First-principles data

Crystal	Symmetry	System	Method	Remark	Result	experiment
PbRhTa	No. 216	-	MS-PBEl	-	hole effective mass (harmonic mean over directions) 0.546 m₀	-
ZnCu<sub>2</sub>SiS<sub>2</sub>Se<sub>2</sub>	No. 42	at 6 GPa	DFT-PBEsol	-	lowest optical phonon frequency at Γ (imaginary shown as negative) 58.44 cm⁻¹	-
Sc4In2YN7	R3m	-	DFT-PBEsol	-	electron effective mass m* 0.47 m₀	-
AlGaSb<sub>2</sub>	No. 25	-	PET-OMAD-S (machine-learned potential)	-	E<sub>f</sub> -0.12 eV/atom	-
Cd<sub>2</sub>SSe	No. 141	-	DFT-r2SCAN	-	average volume per atom 21.6 Å³ per atom	-
Ta<sub>2</sub>ZrC	No. 65	+2% biaxial strain in the (001) plane, other dimensions held	HISS	without LO-TO splitting	maximum zone-center phonon frequency (no LO-TO splitting) 758 cm⁻¹	-
HfZr3Zn2	P4mm	on the lattice of HfZr3Cu2	DFT-PBEsol	-	lowest optical phonon frequency at Γ (imaginary shown as negative) 78.46 cm⁻¹	-
RuPtCuAl3	I4/mmm	-	HISS	doubtful: the cell and its end members may not have kept one structure	energy relative to the composition-weighted average of Ru<sub>2</sub>CuAl<sub>3</sub> and Pt<sub>2</sub>CuAl<sub>3</sub> in their P4/mmm forms -43.76 meV atom⁻¹	-
BiRh<sub>2</sub>Fe<sub>2</sub>Ba<sub>2</sub>As<sub>3</sub>	No. 5	-	DFT-PBEsol	-	θ<sub>D</sub> from the mean sound velocity 255.6 K	-
Mg<sub>3</sub>Ba<sub>3</sub>Sb<sub>2</sub>AsH<sub>3</sub>	No. 146	-	HISS	-	average volume per atom 24.5 Å³ per atom	-
SnPdAg	No. 166	-	DFT-r2SCAN	-	E<sub>f</sub> -0.21 eV/atom	-
Ni<sub>2</sub>LuB<sub>2</sub>C	No. 139	+0.5% uniaxial strain along [001]	DFT-r2SCAN	-	average volume per atom 10.4 Å³ per atom	-
AlBP<sub>2</sub>	No. 31	+0.8% uniaxial strain along [001]	DFT-r2SCAN	-	maximum first-shell P–neighbour separation r<sub>max</sub> 2.085 angstrom; average Poisson strain -0.102 %	-
TaReS3Te	P3m1	-	HSE06+D3(BJ)	-	electronic DOS in a window of about ±0.2 eV centered on the Fermi energy 0.453 states/eV per atom; shear modulus (VRH average) 48.64 GPa; isotropic Young's modulus in the Voigt–Reuss–Hill (VRH) scheme 119.6 GPa; c<sub>11</sub> 193.6 GPa; c<sub>12</sub> 46.29 GPa; c<sub>13</sub> 22.70 GPa	-
AgAuYIn	No. 216	-	mBEEF	-	electronic DOS in a window of about ±0.2 eV centered on the Fermi energy 0.349 states/eV per atom	-
Ti<sub>2</sub>HfC<sub>3</sub>	No. 164	-	PET-MAD-S 1.6 (machine-learned potential)	-	average volume per atom 13.2 Å³ per atom	-
CaCrMnP2	I-4m2	+3% biaxial strain in the (100) plane, other dimensions held	vdW-DF2	-	magnetic moment per atom 0.64 Bohr magnetons per atom	-
Zn<sub>2</sub>PdBaSi	No. 107	+3% shear strain between [110] and [001]	DFT-HSE06	-	electronic DOS in a window of about ±0.2 eV centered on the Fermi energy 0.382 states/eV per atom; strain energy 1.790 meV atom⁻¹; tangential stress 0.960 GPa	-
Ga<sub>2</sub>Te<sub>3</sub>	No. 9	-	DFT-r2SCAN	-	density ρ 5.379 g/cm^3; ⟨d<sub>NN</sub>⟩ 2.601 angstrom; length of lattice vector a 12.75 angstrom; cell parameter along the b axis 7.320 angstrom; unit-cell parameter c 8.010 angstrom; lattice angle β of the conventional cell 120.4 °	Ga2Te3 (cubic, F-43m): density 5.57 g/cm³ (298 K)
Nb2WTiC4	P3m1	-	DFT-r2SCAN	-	density ρ 8.735 g/cm^3; ⟨d<sub>NN</sub>⟩ 2.211 angstrom; length of lattice vector a 3.010 angstrom; unit-cell parameter c 11.28 angstrom; mean distance d<sub>avg</sub> of the 6 nearest atoms from the Ti site 2.225 angstrom	-
Ir<sub>3</sub>Cr	No. 221	+1% uniaxial strain along [111]	DFT-PBEsol	without LO-TO splitting	maximum zone-center phonon frequency (no LO-TO splitting) 190 cm⁻¹	-
half-Heusler IrTaGe	-	+1% biaxial strain in the (110) plane	DFT-r2SCAN	-	density ρ 13.67 g/cm^3; ⟨d<sub>NN</sub>⟩ 2.591 angstrom; shortest Ge–neighbor distance in the first coordination shell 2.592 angstrom; maximum first-shell Ge–neighbour separation r<sub>max</sub> 2.609 angstrom; ε<sub>⊥</sub> (normal to the (110) plane) -0.895 %	-
IrLu	No. 194	-2.4% uniaxial strain along [0001]	DFT-r2SCAN	-	length of lattice vector a 4.379 angstrom; unit-cell parameter c 5.184 angstrom; density ρ 14.16 g/cm^3; ⟨d<sub>NN</sub>⟩ 2.717 angstrom; shortest Ir–neighbor distance in the first coordination shell 2.592 angstrom; maximum first-shell Ir–neighbour separation r<sub>max</sub> 2.841 angstrom	-
Ga<sub>3</sub>AlCr	No. 166	-	DFT-HSE06	-	calculated band gap 0.00 eV	-